- Ca₃Mg₂Cu₂As₄ [#164], (101̄1) surface, As termination above Ca, from the bulk band edges: DFT-r2SCAN E_vac − E_CBM 3.05 eV
- antifluorite Mg2Sn [Fm-3m], N on Sn's site: r2SCAN with HSE06 band edges number of unpaired electrons in the +1 charge state 0.00, number of unpaired electrons in the 0 charge state 1